First-principles data

Within r2SCAN+rVV10//rev-vdW-DF2, the dissociation of adsorbed H<sub>2</sub>O<sub>2</sub> into adsorbed OOH and H on CO-precovered Ir(111) (7.8 CO per nm²) (1.03 nm² surface supercell) (remark: the same calculation in rev-vdW-DF2 missed its lab check on clean surfaces' barriers; the layer rearranges into a higher form than its reference, and a lower one may exist; an adsorbed state may be short-lived) is found to have a reverse barrier referenced to the products adsorbed separately of 0.55 eV. Within PBE0-D3(BJ)/SMD//B3LYP-D4, the aqueous cleavage of the Si-O bond of Si(OSiH3)2(CH3)-OSiH3 (a cluster model of a low-k organosilicate) by water (helped by acetic acid) (3 further explicit waters, etchant at 1 mol/L, associative path) (remark: this method missed its lab check; the change with temperature is unreliable) is found to have a log10 of the Eyring rate constant per bond (s⁻¹) at 80 °C and 1 M etchant of -2.3. An ordered monolayer of the aminosilane C12H29NSi (O-H* + R-SiMe2(NMe2) → O-SiMe2R* + HNMe2, R = octyl) on 4H-SiC(0001) with one OH on every top-layer Si atom (coverage 3.05 molecules nm⁻², 1 per surface cell) was studied in r2SCAN+rVV10 on rev-vdW-DF2 geometries (remark: not checked against measurements; on the hexagonally stacked one of this polytype's two terraces), where its average reaction energy per adsorbate (uncoated surface and gas as reference, negative = favourable) equals -0.73 eV. Within HSE06, a magnesium-on-hafnium substitution adjacent to a carbon-on-oxygen substitution (Mg<sub>Hf</sub>–C<sub>O</sub>) in o-HfO<sub>2</sub> [Pca2<sub>1</sub>] (charge +1, spin 1/2, on the O site with 3 Hf at a mean 2.10 Å, about C1 symmetry, nucleus: O with 1 C at 1.41 Å, 2 Hf at 2.16 to 2.32 Å and 1 Mg at 2.34 Å, 1.41 Å from the atom with the most spin) (remark: the electron may be partly the host's own) is found to have a p-orbital spin population in the atom's PAW sphere of 0.053 electrons. A C atom (in C4H11NSi; bonded to 2 H, N and C; one of 2 alike) of the adsorbed product of the step O-SiH2(NEt2)* + H → O-SiH(NEt2)* + H2 (earlier: SiH2(NEt2)2 binds at O-H and loses NEt2 as HNEt2) on α-cristobalite SiO<sub>2</sub>(101) surface with 4.9 single silanol groups per nm² (surface coverage 0.61 nm⁻²) was studied in HSE06 ΔSCF on r2SCAN+rVV10 geometries (remark: not checked against measurements; the product may have lower forms), where its ΔE<sub>B</sub>(C 1s) relative to gas-phase bis(diethylamino)silane (C bonded to 2 H, N and C) equals 0.02 eV. a single adsorbed W atom on W(110) surface-alloyed with Ir to 25% of the top layer was studied in transition-state theory on PBEsol with r2SCAN+rVV10's prefactor (remark: not checked against measurements; the added element's arrangement is assumed), where its hopping rate per path in the easiest direction at 25 °C equals 6.1e-15 s⁻¹, its hopping rate per path in the easiest direction at 100 °C equals 1.4e-09 s⁻¹, its hopping rate per path in the easiest direction at 250 °C equals 0.0018 s⁻¹ and its hopping rate per path in the easiest direction at 400 °C equals 4.2 s⁻¹. Vacancy-mediated migration of calcium in MoSi<sub>2</sub> [I4/mmm] (substituting for Si, as a complex with a vacant Si site) was studied in r2SCAN (remark: this method missed its lab check; may not be converged with the cell's size), where its activation energy of diffusion at a fixed vacancy concentration equals 0.24 eV. Within HISS, a molybdenum-on-aluminum substitution (Mo<sub>Al</sub>) in w-AlN (overall spin moment 1 μB when the defect charge is +2, 2 μB when it is +1) (remark: from an extrapolated curve; such barriers missed their lab check, and real ones can be far lower) is found to have a classical hole capture barrier at charge +1 from the configuration coordinate diagram of 0.32 eV. Within HISS, a regular Si-O bond near the interface of SiO2 on 4H-SiC(11-20) (0.2 Å into the 4H-SiC from interface 1, total charge 0, reaction: Si-O + H2O → Si-OH + H-O) (remark: one path at one site in one model; may include a change elsewhere in the stack; not checked against measurements) is found to have an energy change from the isolated neutral site and gaseous H<sub>2</sub>O to the initial state of -0.14 eV and an energy of the transition state with respect to the neutral site plus free H<sub>2</sub>O of 3.33 eV. interstitial O near the interface of GeO2 on Ge(001) (7.6 Å into the Ge from interface 1, bonded to 2 Ge at charge 0) was studied in HSE06 (remark: one site in one model), where its M<sub>tot</sub> (spin) for charge state 0 equals 0.00 Bohr magnetons, its shortest bond length of the O atom, to Ge, charge state 0 equals 1.763 Å and its intrinsic atomic orbital (IAO) partial charge of O in charge state 0 equals -0.83 e. Within r2SCAN+rVV10, a surface Mo atom (bonded to 10 Mo, and to F and S of the adsorbate; level with the adsorbate-free surface's top heavy atom; one of 3 alike) beside reacted SF4 (split into S (on Mo) and 4 × F (on Mo)) on bare Mo(110) slab (surface coverage 0.89 nm⁻²) (remark: other products may be lower) is found to have a shortest Mo–Mo bond length of 2.65 Å, a d<sub>max</sub>(Mo–Mo) of 3.19 Å, a Mo–F bond length to the adsorbate of 2.18 Å and a Mo–S bond length to the adsorbate of 2.75 Å. Al on Si's site next to a vacancy of O in ZrSiO4 [I41/amd] (charge 0, spin 1/2, about Cs symmetry, nucleus: O with 1 Si at 1.63 Å and 2 Zr at 2.07 to 2.28 Å, 5.51 Å from the atom with the most spin) was studied in PBEsol on HSE06 geometries, where its isotropic ¹⁷O HFCC equals -12.5 MHz, its electron–nuclear dipolar coupling constant T for ¹⁷O (A∥ = A<sub>iso</sub> + 2T) equals -0.96 MHz, its eQV_zz/h at the ¹⁷O nucleus equals -2.71 MHz and its spin density integrated over the atom's Voronoi cell equals 0.007 electrons. The ligand transfer F* + AlCl(CH3)2 → CH3* + AlFCl(CH3), which hands CH3 to the added Ga atom (originally bonded to 6 F) on GaF<sub>3</sub>(01-12) with an extra GaF<sub>3</sub> formula unit (surface unit cell of 2.01 nm²) was studied in transition-state theory on RPBE//r2SCAN+rVV10 (remark: r2SCAN+rVV10 missed its lab check on barriers; a higher saddle may lie on the way; a lower path may exist; the barrier may be largely the molecule's release from another site), where its log10 of the unimolecular rate constant in s⁻¹ at 150 °C, adsorbed state to transition state equals -1.9, its log10 of the unimolecular rate constant in s⁻¹ at 250 °C, adsorbed state to transition state equals 0.9 and its log10 of the unimolecular rate constant in s⁻¹ at 350 °C, adsorbed state to transition state equals 2.8. Within r2SCAN+rVV10, an unsupported (001) nanosheet comprising 6 cationic layers of m-Hf<sub>0.5</sub>Zr<sub>0.5</sub>O<sub>2</sub> (P21/c) (Hf and Zr in alternate planes, 2×1 cell, bare, doped with 1 Y for Hf and 1 interstitial H per 53 Å² cell, dopants in the outermost cation layer at the face with the lower vacuum level before doping) (remark: not checked against measurements; the k-mesh can miss a band edge) is found to have an ionization energy of the face with the higher pre-doping vacuum level of 8.11 eV, a vacuum level minus VBM at the face whose vacuum level was lower before doping of 6.91 eV, an EA on the side with the higher vacuum level before dopant incorporation of 3.75 eV, an E<sub>A</sub> at the face with the lower vacuum level prior to doping of 2.55 eV and a computed bandgap (counting any surface states) of 4.37 eV. Al(CH<sub>3</sub>CH(CH<sub>2</sub>)CH<sub>3</sub>)2(CH<sub>2</sub>CHCH<sub>2</sub>)/Al-terminated NiAl(100) was studied in rev-vdW-DF2, where its shortest Al-Al bond length at the adsorbate/surface interface equals 2.63 Å, its smallest bond length between C of the adsorbate and Al of the surface equals 2.02 Å, its maximum Al-C bond length within the adsorbate equals 2.53 Å and its longest C–C bond in the adsorbed species equals 1.56 Å. Within transition-state theory with Eckart tunneling on ωB97M-V//ωB97X-D3(BJ), the gas-phase ligand exchange WH2Cp2 + SiH3N(CH3)2 → WH(N(CH3)2)Cp2 + SiH4 (remark: not checked against measurements; part of the path wasn't followed, so the barrier may be higher) is found to have a log₁₀ of the second-order rate constant (cm³ molecule⁻¹ s⁻¹) in the infinite-pressure limit at 100 °C of -50.3, a log₁₀ of the second-order rate constant (cm³ molecule⁻¹ s⁻¹) in the infinite-pressure limit at 200 °C of -43.1, a log₁₀ of the second-order rate constant (cm³ molecule⁻¹ s⁻¹) in the infinite-pressure limit at 300 °C of -38.4 and a log₁₀ of the second-order rate constant (cm³ molecule⁻¹ s⁻¹) in the infinite-pressure limit at 400 °C of -35.1. Within rev-vdW-DF2, the band of the bend of GeH bonded to three Ge (10 modes per cell) at the reacting site before the step Ge-H* + SiMe3(NMe2) → Ge-SiMe3* + HNMe2 on Ge(111), with one H on each top Ge atom (1.2 nm² cell) (remark: not checked against measurements) is found to have an IR band intensity per simulation cell (electric field along the surface normal) of 0.0 km/mol. A vacancy on the nitrogen sublattice adjacent to a germanium-on-gallium substitution (V<sub>N</sub>–Ge<sub>Ga</sub>) in hexagonal GaN (overall spin moment 1 μB when the defect charge is +1, 0 μB when it is 0) was studied in HISS, where its configuration coordinate displacement ΔQ for the +1/0 transition equals 2.13 amu^½ Å and its largest atomic displacement between the +1 and 0 charge states equals 0.12 Å. The reaction HfH2* + F* + H2(g) → HfH3* + HF(g) at a top Hf atom (originally bonded to 6 F; already out on the surface, 6.3 Å from its lattice site) on fluorinated monoclinic HfO2(-111), with 18.3 F per nm² (in a rebuilt form of the surface, 1.31 nm² cell) was studied in HSE06-D3(BJ)//r2SCAN+rVV10 (remark: not checked against measurements; includes a rearrangement of the surface; the surface has many rebuilt forms, and lower ones may exist; the surface is metastable, as it has a lower form), where its reaction energy of the ligand uptake step equals 1.41 eV. a vacancy on the Ge site near the interface of HfO<sub>2</sub>/SiO<sub>2</sub> on Si<sub>0.5</sub>Ge<sub>0.5</sub>(001) pseudomorphic to Si (depth 1.7 Å into Si<sub>0.5</sub>Ge<sub>0.5</sub> from interface 1 (top Si<sub>0.5</sub>Ge<sub>0.5</sub>(001)/SiO<sub>2</sub> interface), bonded to 4 Si) was studied in HSE06 (remark: one site in one model; the defect moves or rebonds away from this site), where its M<sub>tot</sub> (spin) for charge state +1 equals 1 Bohr magnetons, its shortest Si-Si distance across the vacancy in charge state +1 equals 2.39 Å and its highest Hirshfeld atomic spin density, on Si, q = +1 equals 0.52 Bohr magnetons. Si on B's site next to a vacancy of B in BN [F-43m] (charge 0, spin 1, about Cs symmetry, nucleus: B with 4 N at 1.52 to 1.58 Å, 1.52 Å from the atom with the most spin) was studied in PBEsol on HSE06 geometries, where its a<sub>iso</sub>(¹¹B) equals -7.01 MHz, its axial part b of the boron-11 hyperfine tensor (where A∥ = a + 2b) equals 1.22 MHz, its ¹¹B quadrupolar coupling constant C<sub>Q</sub> equals 0.38 MHz and its spin density integrated over the atom's Voronoi cell equals -0.001 electrons. Within r2SCAN with HSE06 band edges, a platinum-on-silicon substitution (Pt<sub>Si</sub>) in Si<sub>2</sub>CN<sub>4</sub> [Aea2] (remark: spin-orbit coupling matters here, and is left out; less sure for a partly filled d or f shell; an unsure finite-size correction; the carriers may be the host's own; a charge may not be stable; the host's gap may be too narrow) is found to have a (2-/3-) triple acceptor level above the valence band of 4.59 eV, a (2-/3-) triple acceptor level below the conduction band of 1.19 eV, a (3-/4-) transition level above the valence band of 5.39 eV and a (3-/4-) transition level below the conduction band of 0.38 eV. An O atom (neighbours Ga at 1.86 Å (which has 4 O), Zn at 2.06 Å (3 O), Zn at 2.09 Å (4 O), In at 2.20 Å (4 O); 6.91 Å from the defect) at an O vacancy (charge +1; the missing O was bonded to 1 In, 1 Ga and 2 Zn; nearest metals Ga at 2.0 Å, In at 2.1 Å, Zn at 2.7 Å, Zn at 2.8 Å and In at 3.3 Å) in low-density a-InGaZnO<sub>4</sub> (ρ = 4.75 g/cm³) was studied in LAK on r2SCAN geometries (remark: not checked against measurements; a learned potential made the glass; this form is never the stable one in HSE06), where its isotropic component of the ¹⁷O hyperfine tensor equals -71.2 MHz, its ¹⁷O HFC tensor principal value of least magnitude equals -61.8 MHz, its intermediate-magnitude ¹⁷O A-tensor principal component equals -62.0 MHz and its ¹⁷O hyperfine tensor eigenvalue of greatest magnitude equals -89.8 MHz. Ge on Si's site next to interstitial Cu in diamond cubic Si [Fd-3m] (net spin 0 μB at charge +1 and 1 μB at charge 0) was studied in HISS + one-dimensional multiphonon theory with HSE06 coupling (remark: depends on the cell's size; from an extrapolated curve; other routes probably dominate; such values missed their lab check badly, and real capture can be far faster), where its electron-capture cross section of the +1 charge state at room temperature, direct multiphonon process equals 7.4e-15 cm².